First-principles data

Q: What does PET-OMat-S+D3(BJ) (machine-learned potential) give for monoclinic In4Ga2P3As3 in Cm (+3% equibiaxial strain in (001))?
A: The mean atomic volume is 26.2 Å^3/atom.

Q: What does PET-OMat-S (machine-learned potential) give for rhombohedral ordered Sc0.6Ga0.4N in R-3m?
A: The formation enthalpy is -1.17 eV/atom.

Task: estimate the MACE-MPA-0 (machine-learned potential) result for tetragonal LaYAl2O6 in I-42m.
Answer: mean atomic volume 10.8 Å^3/atom

Q: What does PBE give for In3GaTe2Se2 in F222 (+1.5% biaxial strain in the (010) plane)?
A: The maximum first-shell In–neighbour separation r_max is 3.595 angstrom and the out-of-plane strain normal to (010) is -0.985 %.

Task: estimate the rev-vdW-DF2 result for CoNiI4 in C2/m (+1% biaxial strain in the (100) plane).
Answer: magnetic moment 0.47 μ_B/atom

Task: estimate the SevenNet-l3i5 (machine-learned potential) result for trigonal ScB5N6 in P3m1.
Answer: mean atomic volume 6.9 Å^3/atom

Task: estimate the PBE result for monoclinic ZrV3Si4 in Pm.
Answer: mean bond length between the V site and its 7 nearest neighbours 2.571 angstrom

Q: What does PBEsol give for orthorhombic TiW2NbO8 in Pmmm?
A: The mean atomic volume is 11.0 Å^3/atom.

Task: estimate the PBEsol result for CdZnSeTe in R3m (+0.5% uniaxial strain along [1-100]).
Answer: mean atomic volume 28.1 Å^3/atom

Q: What does GLLB-SC give for a nanosheet of ZrPtS4 (-1% in-plane uniaxial strain perpendicular to the shortest lattice vector)?
A: The calculated min. direct gap is 1.658 eV.

Task: estimate the MACE-MPA-0 (machine-learned potential) result for monoclinic ordered Ga0.75In0.25N in Cm.
Answer: formation enthalpy -0.35 eV/atom

Q: What does SevenNet-l3i5 (machine-learned potential) give for tetragonal LaLuAl2O6 in I-42m?
A: The mean atomic volume is 10.6 Å^3/atom.

Q: What does PBEsol give for Sr2MnCoO6 in P4/mmm?
A: The mean atomic volume is 10.8 Å^3/atom.

Task: estimate the PBE result for orthorhombic ordered W0.5Mo0.5O3 in Amm2 (under uniaxial strain of +1.5% in the [010] direction).
Answer: static ε_r 59.4

Q: What does PBE+D3(BJ) give for InGaSe2 in R3m?
A: The bulk modulus K is 29 GPa.

Q: What does PBE give for hexagonal ScAuGe in P63mc?
A: The formation enthalpy is -0.73 eV/atom.

Task: estimate the PBE result for trigonal ordered Ga0.5Al0.5N in P3m1 (+1.5% equibiaxial strain in (0001)).
Answer: calculated VBM–CBM gap 2.36 eV

Task: estimate the WC result for monoclinic Fe2Co2Pd3Ni in P2/m (+1.6% (001) biaxial strain, out-of-plane dimension fixed).
Answer: electronic density of states near the Fermi level (within about 0.2 eV) 0.946 states/eV per atom, spin polarization ratio near the Fermi energy -69.16 % and maximum spin magnetic moment on a single atom 3.008 μ_B

Task: estimate the MACE-MPA-0 (machine-learned potential) result for FeCr2Se4 in C2/m (+1.5% biaxial strain in the (010) plane).
Answer: mean atomic volume 19.6 Å^3/atom

Q: What does PBEsol give for RuCoPtSi6 in P3m1 (+2.25% shear strain between [1-100] and [0001])?
A: The avg. NN distance r_NN is 2.344 angstrom, the d_min(Co–first shell) is 2.236 angstrom and the maximum first-shell Co–neighbour separation r_max is 2.376 angstrom.

Task: estimate the PET-MAD-S 1.6 (machine-learned potential) result for rhombohedral Ga2CS in R-3m (remark: without LO-TO splitting).
Answer: highest-frequency Γ mode without LO–TO splitting 479 cm⁻¹

Task: estimate the PBEsol result for Ta2GaAl in Pmmm.
Answer: a-axis lattice constant 2.809 angstrom, cell length b 4.133 angstrom, lattice constant c 5.613 angstrom, ρ 11.69 g/cc, avg. NN distance r_NN 2.799 angstrom and d_min(Al–first shell) 2.806 angstrom

Q: What does PBE give for orthorhombic TlSbZr2O6 in Amm2 (at the lattice parameters of TlSbTi2O6)?
A: The calculated VBM–CBM gap is 2.40 eV.

Task: estimate the PBEsol result for alpha-cristobalite SiO2 in P41212 (-0.75% equibiaxial strain in (001)).
Answer: strain energy per atom 0.591 meV atom⁻¹ and ⟨σ_∥⟩ (tension positive) -0.379 GPa